Calculated properties

Formula  Space group  System  Theory  Remark  Result
substitutional Sn at the In site with added H near the interface between amorphous Al2O3 and bixbyite In2O3(001)  -  in bixbyite In2O3, 3.7 Å from interface 1  HISS  one site in one model; shallow levels aren't counted  stable charge across the gap of bixbyite In2O3 2 e
interstitial chlorine in amorphous indium zinc oxide (In:Zn = 1:1)  -  charge -1, as a chloride ion, with Cl bonded to In at 2.51 Å, Zn at 2.57 Å, Zn at 2.69 Å, Zn at 2.75 Å  r2SCAN  a learned potential made the glass  highest harmonic wavenumber of the defect's atoms, with the host held 307 cm-1; Bader charge of that Cl -0.69 e
RuCp2 adsorbed on bare monoclinic ZrO2(-111)  -  not dissociated, surface concentration 0.75E14 cm-2  RPBE-D3//r2SCAN+rVV10  not checked against measurements  adsorption energy (negative if bound) -0.76 eV
low-density non-crystalline InGaZnO4 (mass density 5.53 g/cm³)  -  O atom (bonded to 1 In, 1 Ga and 1 Zn at 1.82 to 2.26 Å), undefected host, quenched structure no. 2  LAK on r2SCAN geometries  such values missed their lab check; a learned potential made the glass  quadrupole coupling C_Q of ¹⁷O 4.37 MHz
amorphous Si3N4 with 4.3 NH2 and 4.3 NH per nm²  -  reaction [C5H7O2]* + Mo(PhEt)2 → [C5H7O2]Mo(PhEt)* + PhEt (Mo(PhEt)2 = bis(ethylbenzene)molybdenum) at a full inhibitor layer of acetylacetone (enol) (bound by Hacac + NH2* → C5H7O2* + NH3; 3.4 per nm²), less one molecule per cell,, 1.16 nm² cell, gas at 10 Pa  transition-state theory on HSE06-D3(BJ)//r2SCAN+rVV10  not checked against measurements; crowded by its periodic images; from a constrained structure, not a true saddle; its edge-sharing tetrahedra may be unusually reactive; one patch of a glass that a learned potential made; the slab has a lower form; the top may be a constrained point on the way into the layer; with estimated vibrations  Arrhenius activation energy of the reaction from the adsorbed state (250 °C) 1.68 eV; log10 of the rate constant of the reaction from the adsorbed state in s⁻¹ (250 °C) -4.6
Al(dmap)Cl2 adsorbed on Al/Ni-terminated NiAl(110)  -  dmap: 1-dimethylamino-2-propoxide  rev-vdW-DF2  an adsorbate has partly split  shortest bond from adsorbate Al to surface Ni 2.40 Å; shortest bond from adsorbate Al to surface Al 3.00 Å; shortest bond from adsorbate O to surface Al 1.89 Å; shortest bond from adsorbate Cl to surface Al 2.31 Å; C-C bond length within the adsorbate 1.52 Å; Al-O bond length within the adsorbate 1.90 Å
Σ9 (114)[1-10] symmetric tilt grain boundary in rock-salt TiN  -  -  r2SCAN  -  radius of the largest interstitial hole, to the nearest nucleus 2.43 Å
CHOH* → COH* + H* on Mo(111)  -  -  rev-vdW-DF2  not checked against measurements  reaction energy (each species adsorbed separately) -0.52 eV
low-k organosilicate glass (SiCOH) with a 1:3 CH3:Si ratio (Si30C10O55H30 supercell)  -  one N2 molecule, lowest-energy site in one cell, centered 2.81 Å from the nearest atom of the pristine glass, shortest contact N–H 2.88 Å  r2SCAN+rVV10  not checked against measurements; the glass is a bond-switching model  solution energy (from the free gas, negative if bound) -0.22 eV; zero-point correction to the solution energy 0.02 eV
N diffusion along the Σ11 [1-10] symmetric tilt boundary with a (113) boundary plane in fcc Rh  -  -  PBEsol  the same calculation in r2SCAN missed its lab check  energy of the substitutional N above the most stable state of N there 1.22 eV; energy of the interstitial N above the most stable state of N there 0.00 eV
cyclo[C(CH3)CH2CH2CH2CH] adsorbed on Ir(211)  -  -  detailed balance with unit sticking on rev-vdW-DF2  this method missed its lab check on binding energies  log10 of the desorption rate constant in s⁻¹ (200 °C) -5.6; log10 of the desorption rate constant in s⁻¹ (300 °C) -1.5; log10 of the desorption rate constant in s⁻¹ (400 °C) 1.3
HCOOH adsorbate on a hydroxylated TiO2(001) anatase surface with a terminal OH coverage of 4.7 per nm²  -  not dissociated, surface concentration 0.78E14 cm-2  r2SCAN+rVV10  the real surface's reconstruction is left out  net Bader charge on the adsorbate 0.01 e; vacuum level shift on adsorption -0.18 eV
Cl-terminated (-111) surface of monoclinic HfO2 with 9.2 Cl atoms per nm²  -  top Hf atom (originally bonded to 4 O and 3 Cl) carrying 3 NMe2 (the surface has 3 Cl fewer), 1.31 nm² supercell  r2SCAN+rVV10  includes the strain of a crowded layer  Bader charge of the Hf atom 2.41 e; total Bader charge of the ligands -1.62 e; outward displacement of the Hf atom 3.92 Å; length of the Hf atom's shortest bond to the surface 2.64 Å; number of the Hf atom's remaining bonds to the surface 2
gas-phase electron-impact dissociative ionization Bi(OH)2 + e⁻ → OH⁺ + Bi(OH) + 2e⁻  -  -  ωB97M-V//ωB97X-D3(BJ)  not checked against measurements  thermochemical threshold energy at 0 K 15.70 eV
reaction Ir(cyclo[CCHCHCHCH])* → Ir* + cyclo[CCHCHCHCH]* on Si-terminated IrSi(011) (axes b < a < c)  -  -  r2SCAN+rVV10//rev-vdW-DF2  the same calculation in rev-vdW-DF2 missed its lab check; the saddle has no imaginary mode on a rigid slab  activation barrier from the adsorbed reactant 1.79 eV
reaction Co(acac)* → Co* + acac* on Co/Si-terminated CoSi(100)  -  acac: acetylacetonate  rev-vdW-DF2  the saddle has no imaginary mode on a rigid slab; the barrier may be too low, as DFT didn't follow the whole path; a much lower path may exist  Co-O distance in the transition state (breaking bond) 2.38 Å; net Bader charge on the adsorbate in the transition state -0.54 e; zero-point correction to the forward barrier 0.00 eV
TaPd  P4/nmm, no. 129  at the r2SCAN equilibrium geometry  PBEsol  -  product ρλ of resistivity and mean free path (constant mean free path, along a) 9.83 ×10⁻¹⁶ Ω m²; product ρλ of resistivity and mean free path (constant mean free path, along c) 18.8 ×10⁻¹⁶ Ω m²; product ρλ of resistivity and mean free path (constant mean free path, from the conductivity's mean over directions) 11.7 ×10⁻¹⁶ Ω m²
HfZrO4  Pc, no. 7  Al_Hf–H_i pair, polar orthorhombic phase, Hf and Zr in alternate (001) planes, charge 0, C1 symmetry, local vibrational mode: the 2nd highest of 2, a bend or wag of H across its bond to O  r2SCAN  -  isotope shift of the harmonic wavenumber (D in place of the defect's H) -289.4 cm-1; harmonic H/D wavenumber ratio (D in place of the defect's H) 1.360; isotope shift of the harmonic wavenumber (¹⁸O in place of ¹⁶O at an O 0.98 Å from the defect's H) -2.0 cm-1
gas-phase reaction e + CoO → Co⁺ + O + 2e  -  -  r2SCAN-D4//ωB97X-D3(BJ)  not checked against measurements  thermochemical threshold energy at 0 K 12.48 eV
removal of one bromine atom from an isolated PH2Br molecule to leave PH2  -  -  CCSD(T)//ωB97X-D3(BJ)  not checked against measurements  bond dissociation energy at 0 K 2.65 eV
an isolated pair of neutral Cs and Tl atoms  -  lowest electronic state found, spin-unrestricted  scalar-relativistic r2SCAN  -  net number of unpaired spins (2.8 Å apart) 2; net number of unpaired spins (3 Å apart) 2
cleavage of hydrogen from surface-bound Co(CH2CHCH2), with Co(CH2CHCH) and H both staying adsorbed, on CoSi2(111) terminated by silicon  -  -  rev-vdW-DF2  -  C-H distance in the transition state (breaking bond) 1.59 Å; magnitude of the transition state's imaginary frequency (rigid slab) 834 cm-1; net Bader charge on the adsorbate in the transition state -1.04 e; zero-point correction to the forward barrier -0.16 eV
Cu2O(100) model of the Cu native oxide, with 5.6 bridging OH sites per nm²  -  reaction O-H* + hexyne → O-(hexyne·H)* (hexyne = 3-hexyne), surface cell area 1.43 nm²  r2SCAN+rVV10  not checked against measurements  reaction energy (from the separated reactants to the adsorbed products) -1.62 eV
breaking of the Zr-O bond in a cluster model of ZrO2, Zr(OH)2F-OZr(OH)3, on reaction with F⁻ in the aqueous phase  -  3 additional explicit waters, etchant concentration 1 mol/L, via initial coordination of the entering group to the metal  r2SCAN-D4/SMD//B3LYP-D4  this method missed its lab check; the metal has fewer neighbors than in many solids, so may react far more easily than its film; the metal may hold too few waters; ωB97M-V's barriers on metals are below measured ones; forms with a further bridge, which can be much lower, were left out  Gibbs energy barrier at 25 °C (largest rise from the reactants or any minimum reached first) 52.8 kJ/mol; log10 of the Eyring rate per bond in s⁻¹ (25 °C, 1 mol/L of etchant) 3.5
Zn(C2H5)* dissociation into Zn* and C2H5* on Ru(0001)  -  -  harmonic transition-state theory on optB88-vdW//rev-vdW-DF2  the same calculation in rev-vdW-DF2 missed its lab check on barriers  log10 of the forward rate constant in s⁻¹ (200 °C) 8.1; log10 of the forward rate constant in s⁻¹ (300 °C) 8.8; log10 of the forward rate constant in s⁻¹ (400 °C) 9.3; log10 of the backward rate constant in s⁻¹ (300 °C, per site at unit coverages) 7.1
layer of (100)-oriented o-Hf0.5Zr0.5O2 with an amorphous SiO2 underlayer  -  Si atom (bonded to 4 O at 1.61 to 1.74 Å and 1 H at 1.62 Å; bonded to the added H; 0.5 Å into the amorphous SiO2 from the interface) at interstitial H (charge -1; 0.4 Å into the amorphous SiO2 from the interface) in a stack  PBEsol ΔSCF on HSE06 geometries  atoms' shifts narrowly missed their lab check; one small model of the interface; the alloy is an ordered stand-in; the frozen core made Si's shifts 12% too large in test molecules  core-level Si 2p binding-energy shift (relative to the mean line inside the amorphous SiO2 without the defect) -1.32 eV; initial-state part of the Si 2p shift (relative to the mean line inside the amorphous SiO2 without the defect) -0.56 eV; final-state (screening) part of the Si 2p shift (relative to the mean line inside the amorphous SiO2 without the defect) -0.76 eV
α-cristobalite SiO2(101) slab with single (Q3) silanols at a coverage of 4.9 nm⁻²  -  O atom (in a molecule with no bond to the surface; bonded to C; one of 2 alike) of intact adsorbed CoCp(CO)2, θ = 0.61 nm⁻²  r2SCAN ΔSCF on r2SCAN+rVV10 geometries  not checked against measurements  core-level O 1s binding-energy shift (relative to O bonded to C in gaseous CoCp(CO)2) 0.39 eV; initial-state part of the O 1s shift (relative to O bonded to C in gaseous CoCp(CO)2) 0.98 eV; final-state (screening) part of the O 1s shift (relative to O bonded to C in gaseous CoCp(CO)2) -0.59 eV
Cl-for-Si substitution at the (110) twin boundary of MnP-structure NiSi  -  number of solute atoms per unit GB area = 2.94 nm⁻²  LAK + Landauer transport  the same calculation in r2SCAN missed its lab check on pure metals' clean boundaries  specific resistance added to the clean boundary's 0.84 fΩ m²; specific resistance 2.02 fΩ m²; mean electron reflection probability 54.8 %; Landauer conductance per area 0.2712 ×10¹⁵ S/m²
interstitial hydrogen in amorphous indium zinc oxide (In:Zn = 5:1)  -  averaged over sites  HSE06 (relaxed in HSE06)  a learned potential made the glass; probably too shallow; leaves out levels buried in the valence band, so may be too shallow  filled Kohn-Sham level of H relative to the conduction band minimum (charge -1) -1.57 eV
wurtzite AlN  P63mc, no. 186  H_i–N_i pair, charge 0, C1 symmetry, local vibrational mode: the 3rd highest of 4, mainly a stretch of N-N  r2SCAN  -  harmonic wavenumber 1113 cm-1; harmonic wavenumber (¹⁵N in place of ¹⁴N at the defect's N) 1091 cm-1; harmonic wavenumber (¹⁵N in place of ¹⁴N at an N 1.46 Å from the defect's N) 1101 cm-1
(111) facet of MgO, hydroxylated to 13.1 bridging OH per nm²  -  F atom (in C2F3O2; bonded to C; accepting an H bond from O; one of 3 alike) of the adsorbed product of the step OH* + CF3COOH → O2CCF3* + H2O, θ = 1.09 nm⁻²  PBEsol ΔSCF on r2SCAN+rVV10 geometries  not checked against measurements; the product may have lower forms  core-level F 1s binding-energy shift (relative to F bonded to C in gaseous CF3COOH) -2.79 eV
2H-MoSe2  P63/mmc, no. 194  Cl_Se defect  r2SCAN+rVV10 with HSE06 band edges  a charge may not be stable; this method missed its lab check  lowest stable charge -1 e